- two-atom system of uncharged Ne and Au in free space, lowest-lying state found, rV(r)/(Z_1Z_2) in atomic units: scalar-relativistic r2SCAN (remark: not checked against measurements) Coulomb screening factor for atoms 0.6 Å apart 0.0348, Coulomb screening factor for atoms 0.7 Å apart 0.0237, Coulomb screening factor for atoms 0.8 Å apart 0.0165, Coulomb screening factor for atoms 0.9 Å apart 0.0116, Coulomb screening factor for atoms 1 Å apart 0.00817, Coulomb screening factor for atoms 1.1 Å apart 0.00574
- an isolated pair of neutral Pd and Hg atoms, lowest electronic state found, the interaction energy over the bare nuclei's repulsion: scalar-relativistic r2SCAN (remark: not checked against measurements) Coulomb screening factor for atoms 1.5 Å apart 0.000979, Coulomb screening factor for atoms 1.6 Å apart 0.000664, Coulomb screening factor for atoms 1.8 Å apart 0.000276, Coulomb screening factor for atoms 2 Å apart 8.44e-05, Coulomb screening factor for atoms 2.2 Å apart -2.95e-06, Coulomb screening factor for atoms 2.4 Å apart -3.72e-05
- two-atom system of uncharged B and Os in free space, lowest-lying state found, rV(r)/(Z_1Z_2) in atomic units: scalar-relativistic r2SCAN (remark: not checked against measurements; lacks spin-orbit coupling, which matters here) Coulomb screening factor for atoms 0.7 Å apart 0.0242, Coulomb screening factor for atoms 0.8 Å apart 0.0161, Coulomb screening factor for atoms 0.9 Å apart 0.0106, Coulomb screening factor for atoms 1 Å apart 0.00684, Coulomb screening factor for atoms 1.1 Å apart 0.00404, Coulomb screening factor for atoms 1.2 Å apart 0.00211
- two-atom system of uncharged Al and Zn in free space, lowest-lying state found, rV(r)/(Z_1Z_2) in atomic units: scalar-relativistic r2SCAN (remark: not checked against measurements) Coulomb screening factor for atoms 1.1 Å apart 0.00755, Coulomb screening factor for atoms 1.2 Å apart 0.00552, Coulomb screening factor for atoms 1.3 Å apart 0.00410, Coulomb screening factor for atoms 1.4 Å apart 0.00306, Coulomb screening factor for atoms 1.5 Å apart 0.00228, Coulomb screening factor for atoms 1.6 Å apart 0.00168
- an isolated pair of neutral Rb and Nb atoms, lowest electronic state found, the interaction energy over the bare nuclei's repulsion: scalar-relativistic r2SCAN (remark: not checked against measurements) Coulomb screening factor for atoms 2.2 Å apart 0.000136, Coulomb screening factor for atoms 2.4 Å apart 2.34e-05, Coulomb screening factor for atoms 2.6 Å apart -3.94e-05, Coulomb screening factor for atoms 2.8 Å apart -7.51e-05
- an isolated pair of neutral Rh and Xe atoms, lowest electronic state found, the interaction energy over the bare nuclei's repulsion: scalar-relativistic r2SCAN (remark: not checked against measurements) Coulomb screening factor for atoms 2.4 Å apart -6.64e-07, Coulomb screening factor for atoms 2.6 Å apart -5.62e-06
- two-atom system of uncharged Ar and K in free space, lowest-lying state found, rV(r)/(Z_1Z_2) in atomic units: scalar-relativistic r2SCAN (remark: not checked against measurements) Coulomb screening factor for atoms 1 Å apart 0.0194, Coulomb screening factor for atoms 1.1 Å apart 0.0150, Coulomb screening factor for atoms 1.2 Å apart 0.0120, Coulomb screening factor for atoms 1.3 Å apart 0.00975, Coulomb screening factor for atoms 1.4 Å apart 0.00774, Coulomb screening factor for atoms 1.5 Å apart 0.00610
- two-atom system of uncharged Cd and Sb in free space, lowest-lying state found, rV(r)/(Z_1Z_2) in atomic units: scalar-relativistic r2SCAN (remark: not checked against measurements) Coulomb screening factor for atoms 0.35 Å apart 0.0909, Coulomb screening factor for atoms 0.4 Å apart 0.0721, Coulomb screening factor for atoms 0.45 Å apart 0.0589, Coulomb screening factor for atoms 0.5 Å apart 0.0488, Coulomb screening factor for atoms 0.6 Å apart 0.0333, Coulomb screening factor for atoms 0.7 Å apart 0.0225
- two-atom system of uncharged K and Sb in free space, lowest-lying state found, rV(r)/(Z_1Z_2) in atomic units: scalar-relativistic r2SCAN (remark: not checked against measurements) Coulomb screening factor for atoms 2 Å apart 0.000625, Coulomb screening factor for atoms 2.2 Å apart 0.000360, Coulomb screening factor for atoms 2.4 Å apart 0.000114, Coulomb screening factor for atoms 2.6 Å apart -4.58e-05, Coulomb screening factor for atoms 2.8 Å apart -0.000153
- two-atom system of uncharged Al and Pb in free space, lowest-lying state found, rV(r)/(Z_1Z_2) in atomic units: scalar-relativistic r2SCAN (remark: not checked against measurements; lacks spin-orbit coupling, which matters here) Coulomb screening factor for atoms 1 Å apart 0.00879, Coulomb screening factor for atoms 1.1 Å apart 0.00622, Coulomb screening factor for atoms 1.2 Å apart 0.00446, Coulomb screening factor for atoms 1.3 Å apart 0.00321, Coulomb screening factor for atoms 1.4 Å apart 0.00231, Coulomb screening factor for atoms 1.5 Å apart 0.00165
- two-atom system of uncharged He and Zr in free space, lowest-lying state found, rV(r)/(Z_1Z_2) in atomic units: scalar-relativistic r2SCAN (remark: not checked against measurements) Coulomb screening factor for atoms 0.07 Å apart 0.580, Coulomb screening factor for atoms 0.1 Å apart 0.484, Coulomb screening factor for atoms 0.125 Å apart 0.420, Coulomb screening factor for atoms 0.15 Å apart 0.365, Coulomb screening factor for atoms 0.2 Å apart 0.282, Coulomb screening factor for atoms 0.25 Å apart 0.227
- two-atom system of uncharged Si and Mn in free space, lowest-lying state found, rV(r)/(Z_1Z_2) in atomic units: scalar-relativistic r2SCAN (remark: not checked against measurements) Coulomb screening factor for atoms 0.15 Å apart 0.352, Coulomb screening factor for atoms 0.2 Å apart 0.269, Coulomb screening factor for atoms 0.25 Å apart 0.215, Coulomb screening factor for atoms 0.3 Å apart 0.171, Coulomb screening factor for atoms 0.35 Å apart 0.135, Coulomb screening factor for atoms 0.4 Å apart 0.107
- two-atom system of uncharged Be and Cd in free space, lowest-lying state found, rV(r)/(Z_1Z_2) in atomic units: scalar-relativistic r2SCAN (remark: not checked against measurements) Coulomb screening factor for atoms 0.125 Å apart 0.398, Coulomb screening factor for atoms 0.15 Å apart 0.347, Coulomb screening factor for atoms 0.2 Å apart 0.275, Coulomb screening factor for atoms 0.25 Å apart 0.220, Coulomb screening factor for atoms 0.3 Å apart 0.175, Coulomb screening factor for atoms 0.35 Å apart 0.139
- two-atom system of uncharged Cl and Sb in free space, lowest-lying state found, rV(r)/(Z_1Z_2) in atomic units: scalar-relativistic r2SCAN (remark: not checked against measurements) Coulomb screening factor for atoms 1.2 Å apart 0.00640, Coulomb screening factor for atoms 1.3 Å apart 0.00460, Coulomb screening factor for atoms 1.4 Å apart 0.00318, Coulomb screening factor for atoms 1.5 Å apart 0.00209, Coulomb screening factor for atoms 1.6 Å apart 0.00127, Coulomb screening factor for atoms 1.8 Å apart 0.000229
- two-atom system of uncharged Mn and Y in free space, lowest-lying state found, rV(r)/(Z_1Z_2) in atomic units: scalar-relativistic r2SCAN (remark: not checked against measurements) Coulomb screening factor for atoms 0.6 Å apart 0.0387, Coulomb screening factor for atoms 0.7 Å apart 0.0263, Coulomb screening factor for atoms 0.8 Å apart 0.0171, Coulomb screening factor for atoms 0.9 Å apart 0.0111, Coulomb screening factor for atoms 1 Å apart 0.00730, Coulomb screening factor for atoms 1.1 Å apart 0.00483
- two-atom system of uncharged Al and V in free space, lowest-lying state found, rV(r)/(Z_1Z_2) in atomic units: scalar-relativistic r2SCAN (remark: not checked against measurements) Coulomb screening factor for atoms 0.45 Å apart 0.0918, Coulomb screening factor for atoms 0.5 Å apart 0.0752, Coulomb screening factor for atoms 0.6 Å apart 0.0531, Coulomb screening factor for atoms 0.7 Å apart 0.0398
- two-atom system of uncharged K and Ta in free space, lowest-lying state found, rV(r)/(Z_1Z_2) in atomic units: scalar-relativistic r2SCAN (remark: not checked against measurements; lacks spin-orbit coupling, which matters here) Coulomb screening factor for atoms 2.8 Å apart -9.3e-05
- two-atom system of uncharged Ne and Hg in free space, lowest-lying state found, rV(r)/(Z_1Z_2) in atomic units: scalar-relativistic r2SCAN (remark: not checked against measurements) Coulomb screening factor for atoms 0.6 Å apart 0.0355, Coulomb screening factor for atoms 0.7 Å apart 0.0244, Coulomb screening factor for atoms 0.8 Å apart 0.0171, Coulomb screening factor for atoms 0.9 Å apart 0.0122, Coulomb screening factor for atoms 1 Å apart 0.00882, Coulomb screening factor for atoms 1.1 Å apart 0.00637
- two-atom system of uncharged Br and Au in free space, lowest-lying state found, rV(r)/(Z_1Z_2) in atomic units: scalar-relativistic r2SCAN (remark: not checked against measurements) Coulomb screening factor for atoms 0.8 Å apart 0.0120, Coulomb screening factor for atoms 0.9 Å apart 0.00830, Coulomb screening factor for atoms 1 Å apart 0.00567, Coulomb screening factor for atoms 1.1 Å apart 0.00387, Coulomb screening factor for atoms 1.2 Å apart 0.00264, Coulomb screening factor for atoms 1.3 Å apart 0.00178
- two-atom system of uncharged Ni and Cu in free space, lowest-lying state found, rV(r)/(Z_1Z_2) in atomic units: scalar-relativistic r2SCAN (remark: not checked against measurements) Coulomb screening factor for atoms 0.6 Å apart 0.0335, Coulomb screening factor for atoms 0.7 Å apart 0.0227, Coulomb screening factor for atoms 0.8 Å apart 0.0156, Coulomb screening factor for atoms 0.9 Å apart 0.0106, Coulomb screening factor for atoms 1 Å apart 0.00700, Coulomb screening factor for atoms 1.1 Å apart 0.00459
- two-atom system of uncharged Ca and I in free space, lowest-lying state found, rV(r)/(Z_1Z_2) in atomic units: scalar-relativistic r2SCAN (remark: not checked against measurements) Coulomb screening factor for atoms 0.6 Å apart 0.0411, Coulomb screening factor for atoms 0.7 Å apart 0.0287, Coulomb screening factor for atoms 0.8 Å apart 0.0210, Coulomb screening factor for atoms 0.9 Å apart 0.0159, Coulomb screening factor for atoms 1 Å apart 0.0122, Coulomb screening factor for atoms 1.1 Å apart 0.00927
- two-atom system of uncharged Lu and Hf in free space, lowest-lying state found, rV(r)/(Z_1Z_2) in atomic units: scalar-relativistic r2SCAN (remark: not checked against measurements; lacks spin-orbit coupling, which matters here) Coulomb screening factor for atoms 1.1 Å apart 0.00229, Coulomb screening factor for atoms 1.2 Å apart 0.00155, Coulomb screening factor for atoms 1.3 Å apart 0.00106, Coulomb screening factor for atoms 1.4 Å apart 0.000720, Coulomb screening factor for atoms 1.5 Å apart 0.000487, Coulomb screening factor for atoms 1.6 Å apart 0.000324
- two-atom system of uncharged B and Ar in free space, lowest-lying state found, rV(r)/(Z_1Z_2) in atomic units: scalar-relativistic r2SCAN (remark: not checked against measurements) Coulomb screening factor for atoms 0.07 Å apart 0.625, Coulomb screening factor for atoms 0.1 Å apart 0.530, Coulomb screening factor for atoms 0.125 Å apart 0.467, Coulomb screening factor for atoms 0.15 Å apart 0.416, Coulomb screening factor for atoms 0.2 Å apart 0.338, Coulomb screening factor for atoms 0.25 Å apart 0.275
- an isolated pair of neutral Ba and Pb atoms, lowest electronic state found, the interaction energy over the bare nuclei's repulsion: scalar-relativistic r2SCAN (remark: not checked against measurements) Coulomb screening factor for atoms 0.9 Å apart 0.00832, Coulomb screening factor for atoms 1 Å apart 0.00590, Coulomb screening factor for atoms 1.1 Å apart 0.00423